Simulation summary

r²SCAN+rVV10 predicts that a free-standing (001) film of 6 cation layers cut from polar orthorhombic (Pca21) HfO2 (polar axis c, 1×2 cell, with 2 × (OH⁻ added on the positive face and H⁺ added on the negative face), doped with 2 Al for Hf and 1 O vacancy per 52 Å² cell, dopants in the outermost cation layer at the polarization's negative face) (remark: not checked against measurements) has a site-averaged aluminum effective coordination number of 4.45, an average length of the bonds formed by aluminum of 1.819 angstrom, an average Bader charge of Al of 2.49 e, a d_min(Al–Al) of 4.50 angstrom, a shortest Al–vacancy distance d(Al–V_O) of 2.91 angstrom and a mean bond-vector change far from the dopant atoms of 0.01 angstrom. r²SCAN+rVV10 gives a free-standing (101) film of 6 cation layers cut from tetragonal (P42/nmc) ZrO2 (indexed on a 3.6 × 3.6 × 5.2 Å cell, bare, doped with 2 Al for Zr and 1 O vacancy per 45 Å² cell, dopants in the middle layers) (remark: not checked against measurements; the doped film is only metastable) a site-averaged aluminum effective coordination number of 4.0, an average length of the bonds formed by aluminum of 1.800 angstrom, an average Bader charge of Al of 2.49 e, a d_min(Al–Al) of 5.45 angstrom, a shortest Al–vacancy distance d(Al–V_O) of 2.69 angstrom and a mean bond-vector change far from the dopant atoms of 0.15 angstrom.